DFT results

[r²SCAN] Pr₂HfAs₂F₄ in No. 164 (remark: 4f moments left out): net spin moment = 0.0 μB per atom